Calculated properties

An O atom (bonded to 2 In, 1 Ga and 1 Zn at 1.87 to 2.53 Å) in low-density amorphous structure of InGaZnO₄ at 5.53 grams per cubic centimetre (melt-quench model no. 4, without defects) was studied in HSE06 on r2SCAN geometries (remark: such values missed their lab check; a learned potential made the glass), where its oxygen-17 quadrupolar coupling C_Q equals 4.02 MHz.